Calculated properties

- monoclinic Pd2PtAg2Au2 [C2/m]: r²SCAN (remark: metallic, and in good metals electrons carry most of the heat) K/G 3.55, longitudinal sound velocity 3.85 km s⁻¹, speed of sound (transverse waves) 1.74 km s⁻¹, average sound velocity 1.96 km s⁻¹, Debye temperature 230 K, amorphous limit of the lattice thermal conductivity 0.63 W m⁻¹ K⁻¹
- monoclinic Ba2GdCl7 [P21/c]: r2SCAN+rVV10 K/G 2.26, longitudinal sound velocity 3.75 km s⁻¹, speed of sound (transverse waves) 1.98 km s⁻¹, average sound velocity 2.22 km s⁻¹, Debye temperature 218 K, amorphous limit of the lattice thermal conductivity 0.47 W m⁻¹ K⁻¹
- Hf4Al11Si [Pmmm]: r²SCAN (remark: metallic, and in good metals electrons carry most of the heat) K/G 1.35, longitudinal sound velocity 5.95 km s⁻¹, speed of sound (transverse waves) 3.63 km s⁻¹, average sound velocity 4.01 km s⁻¹, Debye temperature 467 K, amorphous limit of the lattice thermal conductivity 1.1 W m⁻¹ K⁻¹
- trigonal Ba4Cr2TaS9 [P321]: r²SCAN K/G 1.76, longitudinal sound velocity 4.42 km s⁻¹, speed of sound (transverse waves) 2.51 km s⁻¹, average sound velocity 2.79 km s⁻¹, Debye temperature 288 K, amorphous limit of the lattice thermal conductivity 0.63 W m⁻¹ K⁻¹
- α-Tm2Si2O7: r²SCAN K/G 2.35, longitudinal sound velocity 5.71 km s⁻¹, speed of sound (transverse waves) 2.98 km s⁻¹, average sound velocity 3.33 km s⁻¹, Debye temperature 439 K, amorphous limit of the lattice thermal conductivity 1.3 W m⁻¹ K⁻¹
- TiNbO4 [P-1]: r2SCAN+U K/G 2.65, longitudinal sound velocity 7.64 km s⁻¹, speed of sound (transverse waves) 3.83 km s⁻¹, average sound velocity 4.30 km s⁻¹, Debye temperature 570 K, amorphous limit of the lattice thermal conductivity 1.7 W m⁻¹ K⁻¹
- hexagonal InMo3Se3 [P63/m]: r2SCAN+rVV10 (remark: metallic, and in good metals electrons carry most of the heat) K/G 1.83, longitudinal sound velocity 3.37 km s⁻¹, speed of sound (transverse waves) 1.89 km s⁻¹, average sound velocity 2.11 km s⁻¹, Debye temperature 224 K, amorphous limit of the lattice thermal conductivity 0.51 W m⁻¹ K⁻¹
- monoclinic Ba3Ga2 [C2/c]: r²SCAN (remark: metallic, and in good metals electrons carry most of the heat) K/G 2.74, longitudinal sound velocity 2.56 km s⁻¹, speed of sound (transverse waves) 1.27 km s⁻¹, average sound velocity 1.43 km s⁻¹, Debye temperature 127 K, amorphous limit of the lattice thermal conductivity 0.26 W m⁻¹ K⁻¹
- monoclinic YP3O9 [P21/m]: r²SCAN K/G 2.32, longitudinal sound velocity 5.53 km s⁻¹, speed of sound (transverse waves) 2.89 km s⁻¹, average sound velocity 3.24 km s⁻¹, Debye temperature 395 K, amorphous limit of the lattice thermal conductivity 1.1 W m⁻¹ K⁻¹
- trigonal AgMgRhF6 [P-31c]: r²SCAN K/G 3.19, longitudinal sound velocity 4.17 km s⁻¹, speed of sound (transverse waves) 1.96 km s⁻¹, average sound velocity 2.21 km s⁻¹, Debye temperature 273 K, amorphous limit of the lattice thermal conductivity 0.78 W m⁻¹ K⁻¹
- hexagonal TaMnSi [P-62m]: r²SCAN (remark: metallic, and in good metals electrons carry most of the heat) K/G 1.51, longitudinal sound velocity 5.54 km s⁻¹, speed of sound (transverse waves) 3.29 km s⁻¹, average sound velocity 3.64 km s⁻¹, Debye temperature 449 K, amorphous limit of the lattice thermal conductivity 1.2 W m⁻¹ K⁻¹
- monoclinic La8Ir4Ag [C2/m]: r²SCAN (remark: metallic, and in good metals electrons carry most of the heat) K/G 3.41, longitudinal sound velocity 2.72 km s⁻¹, speed of sound (transverse waves) 1.25 km s⁻¹, average sound velocity 1.41 km s⁻¹, Debye temperature 133 K, amorphous limit of the lattice thermal conductivity 0.29 W m⁻¹ K⁻¹
- BaSrSeS [R3m]: r2SCAN+rVV10 K/G 1.64, longitudinal sound velocity 4.36 km s⁻¹, speed of sound (transverse waves) 2.53 km s⁻¹, average sound velocity 2.81 km s⁻¹, Debye temperature 265 K, amorphous limit of the lattice thermal conductivity 0.53 W m⁻¹ K⁻¹
- monoclinic C12H6O2S2 [P21/c]: r2SCAN+rVV10 K/G 2.18, longitudinal sound velocity 3.58 km s⁻¹, speed of sound (transverse waves) 1.91 km s⁻¹, average sound velocity 2.14 km s⁻¹, Debye temperature 286 K, amorphous limit of the lattice thermal conductivity 0.84 W m⁻¹ K⁻¹
- monoclinic Zr2CoPd [C2/m]: r²SCAN (remark: metallic, and in good metals electrons carry most of the heat) K/G 3.48, longitudinal sound velocity 4.84 km s⁻¹, speed of sound (transverse waves) 2.20 km s⁻¹, average sound velocity 2.48 km s⁻¹, Debye temperature 284 K, amorphous limit of the lattice thermal conductivity 0.76 W m⁻¹ K⁻¹
- orthorhombic Y3Au4Si4 [Immm]: r²SCAN (remark: metallic, and in good metals electrons carry most of the heat) K/G 1.95, longitudinal sound velocity 4.72 km s⁻¹, speed of sound (transverse waves) 2.61 km s⁻¹, average sound velocity 2.90 km s⁻¹, Debye temperature 320 K, amorphous limit of the lattice thermal conductivity 0.76 W m⁻¹ K⁻¹